{"compound": "stannite-type Cu2ZnGeSe4", "method": "HSE06 + spin-orbit coupling", "mh* in the heaviest direction [mₑ]": 0.73, "DOS effective mass m*_DOS (holes) [mₑ]": 0.54, "effective density of states for holes at room temperature [cm⁻³]": 9.8e+18}